Computed values

| compound | space group | case | functional | remark | result | measured |
|---|---|---|---|---|---|---|
| Ca2PbCl6 | C2/m | - | r²SCAN+rVV10 | - | crystal density 3.431 g cm⁻³; average nearest-neighbor distance ⟨dNN⟩ 2.796 Å; length of lattice vector a 15.96 Å; lattice constant b 4.368 Å; lattice parameter c 7.049 Å; conventional-cell β 99.89 deg | - |
| ordered Cd0.5Hg0.25Zn0.25S | P-4m2 | - | PET-MAD-S 1.6 (machine-learned potential) | - | formation enthalpy -0.71 eV/atom | - |
| ScIr2Ga | Fm-3m | biaxially strained by +1% in the (110) plane | SevenNet-l3i5 (machine-learned potential) | - | average volume per atom 15.6 Å3/atom | - |
| LaCu2Ga3 | P6/mmm | - | BLYP | - | average volume per atom 19.0 Å3/atom | - |
| Cd3Se2Te | P3m1 | biaxially strained by +1.5% in the (0001) plane | HSE06 | - | average volume per atom 31.6 Å3/atom | - |
| SrReF6 | R-3 | - | HSE06 | - | theoretical band gap Eg 4.08 eV | - |
| CuPbAsO4 | P-1 | biaxially strained by -0.75% in the (001) plane | PBEsol | - | average volume per atom 15.0 Å3/atom | - |
| ordered Na0.5Li1.5BF5 | C2/m | - | HISS | without LO-TO splitting | highest optical phonon frequency at Γ 1134 cm⁻¹ | - |
| ZnTi2Mo | P4/mmm | - | r2SCAN | - | formation enthalpy -0.22 eV/atom | - |
| Ta3In | Pm-3n | - | PBEsol | - | formation enthalpy 0.11 eV/atom | - |
| MgCdZnTeSe2 | C2 | - | HSE06 | - | theoretical band gap Eg 2.10 eV | - |
| Hf2CN | I41/amd | - | r2SCAN | - | average volume per atom 12.0 Å3/atom | - |
| Mg2BeHgZn2Te3S3 | P1 | - | PBEsol | - | bulk modulus 55 GPa | - |
| LaZrN2 | R-3m | - | optB86b-vdW | - | formation enthalpy -1.79 eV/atom | - |
| Ta2TiW3 | Cmmm | - | PBEsol+DMFT | - | maximum PM-phase persistent d-shell moment 0.216 μB; largest instantaneous d-shell magnetic moment 1.630 μB; mass enhancement factor 1.067 | - |
| HfTiMoAg | P4mm | - | TM | - | average volume per atom 17.5 Å3/atom | - |
| Ag3NbO4 | Imm2 | on the lattice of In3NbO4 | TASK | - | theoretical minimum direct band gap 1.273 eV | - |
| ordered Ta0.5Nb0.5 | Fd-3m | - | HSEsol | - | theoretical band gap Eg 0.00 eV | - |
| ZnCd3Se4 | P-43m | - | r2SCAN | - | average volume per atom 27.2 Å3/atom | - |
| CoNi2Cu | R-3m | - | EAM (force field) | without LO-TO splitting | highest optical phonon frequency at Γ 312 cm⁻¹ | - |
| Hf2InN | P63/mmc | +3% biaxial strain parallel to (11-20), zero out-of-plane strain | PET-MAD-S 1.6 (machine-learned potential) | - | lowest ω_opt(Γ) (< 0 if imaginary) 38.19 cm⁻¹ | - |
| Ba4Bi3SbO10 | P1 | - | PBEsol | - | CBM effective mass 0.83 m_0 | - |
| Cu2CdTiS2Te2 | Fmm2 | under 2 GPa pressure | r2SCAN | - | length of lattice vector a 8.179 Å; lattice constant b 8.109 Å; lattice parameter c 11.29 Å; crystal density 5.384 g cm⁻³; average nearest-neighbor distance ⟨dNN⟩ 2.388 Å; mean Ti-site bond distance (CN = 4) 2.449 Å | - |
| GeSe2O6 | P21/c | biaxially strained by -0.5% in the (100) plane | r2SCAN | - | length of lattice vector a 5.069 Å; lattice constant b 6.845 Å; lattice parameter c 8.786 Å; crystal density 4.290 g cm⁻³; average nearest-neighbor distance ⟨dNN⟩ 1.734 Å; minimum first-shell distance around O 1.710 Å | unstrained GeSe2O6 (α, monoclinic, P21/c): density 4.336 g/cm³ (single crystal, X-ray density from lattice parameters) |
| Mn3Si | Pm-3m | on the lattice of Mn3Ge | HISS | doubtful | lowest ω_opt(Γ) (< 0 if imaginary) 145.3 cm⁻¹ | - |
| PbZn4Te5 | Imm2 | - | HISS | - | theoretical minimum direct band gap 2.288 eV | - |
| TaBiV2O10 | Amm2 | - | DD-PBE0+SOC | - | theoretical minimum direct band gap 2.780 eV | - |
| Al3BN4 | P-43m | under 1.5 GPa pressure | PBEsol | - | lowest ω_opt(Γ) (< 0 if imaginary) 331.6 cm⁻¹; orientationally averaged electronic relative permittivity εr,∞ 4.882; static refractive index n(0) averaged over directions 2.209; double refraction (ne − no) 0.000 | - |
| Ti6ZnSn | Pm-3 | - | HSE06 | - | formation enthalpy -0.16 eV/atom | - |
| Y2Fe2CSi2 | C2/m | - | LDA | - | average volume per atom 14.6 Å3/atom | - |
| Pt6AlGe | I-42m | - | MACE-MPA-0 (machine-learned potential) | - | average volume per atom 15.3 Å3/atom | - |
| LaHfNbO6 | P-31c | - | r2SCAN | - | length of lattice vector a 5.393 Å; lattice parameter c 10.23 Å; crystal density 6.526 g cm⁻³; average nearest-neighbor distance ⟨dNN⟩ 2.055 Å | - |